InGaZnO₄ in a low-density amorphous state at 4.75 g/cm³, O atom (bonded to 1 In and 2 Ga; 3.74 Å from the defect) at interstitial H (charge -1; as H on metal; nearest metals Zn at 1.7 Å, In at 2.1 Å, Zn at 2.9 Å, In at 2.9 Å and Ga at 3.3 Å)
functional: r2SCAN
remark: not checked against measurements; a learned potential made the glass; usually not the lowest form at this charge; without the cell's charged background, about 0.2 eV higher per unit of positive charge; with the core hole its sign may differ
initial-state O 1s core-level binding energy shift relative to the O average in the defect-free film: 0.43 eV
change in the atom's initial-state O 1s binding energy on introducing the defect: -0.22 eV